Simulation summary

| Crystal | System | Functional | Remark | Result |
|---|---|---|---|---|
| Si2H6 on CoSi2(111) with Si termination and an Cl precoverage of 9.9 per nm² | periodic surface cell of 1.12 square nanometres | optB88-vdW//rev-vdW-DF2 | the same calculation in rev-vdW-DF2 missed its lab check on clean surfaces; the surface itself rearranges; the layer has a lower arrangement that the search missed; may include a further rebuilding of the surface | chemisorption or physisorption energy (negative if bound) -0.38 eV; adsorption energy relative to that on the clean surface (positive = destabilized) 0.04 eV |
| Al(N(CH3)2)3 adsorbed on Al/Sc-terminated Al3Sc(111) precovered with 5.4 I per nm² | 2.03 nm² cell | RPBE//rev-vdW-DF2 | the same calculation in rev-vdW-DF2 missed its lab check on clean surfaces; the surface itself rearranges | chemisorption or physisorption energy (negative if bound) 1.66 eV |
| Si3H8 adsorbed on Si-terminated tetragonal MoSi2(112) precovered with 3.6 (Cp) per nm² | periodic surface cell of 1.65 square nanometres | RPBE//rev-vdW-DF2 | the same calculation in rev-vdW-DF2 missed its lab check on clean surfaces; the search may have missed a lower arrangement of the layer | chemisorption or physisorption energy (negative if bound) 0.36 eV |
| CoCp(CO)2 adsorbed on bare NiSi(010), in the setting Pnma, whose b is the shortest axis | undissociated, 0.89 molecules/nm² | rev-vdW-DF2 | not checked against measurements; may include a relaxation of the slab itself; partly dissociated, with a bond stretched by over 18%; the thin slab distorts; the surface is metastable, as it has a lower form | E_slab+ads − E_slab − E_ads,free -3.11 eV |
| WF6/β-Si3N4(10-10) with 4.5 NH2 and 4.5 NH per nm² | undissociated, 0.76 molecules/nm² | HSE06-D3//r²SCAN+rVV10 | not checked against measurements; a bond of the surface opens | E_slab+ads − E_slab − E_ads,free -1.24 eV |
| CH3NCH2 on Mo3Si(110) with Si termination and an C precoverage of 8.9 per nm² | periodic surface cell of 1.35 square nanometres | RPBE//rev-vdW-DF2 | the same calculation in rev-vdW-DF2 missed its lab check on clean surfaces; the surface itself rearranges; may include a further rebuilding of the surface | chemisorption or physisorption energy (negative if bound) -0.59 eV; adsorption energy relative to that on the clean surface (positive = destabilized) 0.10 eV |
| atomic F adsorbed on Al-terminated D023-ZrAl3(110) | - | RPBE//rev-vdW-DF2 | the same calculation in rev-vdW-DF2 missed its lab check | chemisorption or physisorption energy (negative if bound) -5.30 eV; reaction energy of formation from gaseous HF and gaseous H2 -1.61 eV |
| pyridine adsorbed on bare TaC(100) | coverage 0.78 per nm², intact | rev-vdW-DF2 | the same calculation in r2SCAN+rVV10 missed its lab check | E_slab+ads − E_slab − E_ads,free -1.30 eV |